First-principles data

Q: What does HSE give for Pb substituting for In (6-fold site) in In2Ga2S3Te (space group Pm) (1 in 8) (remark: doubtful)?
A: The calculated largest eigenvalue gap in the neighborhood of the Fermi level is 0.559 eV.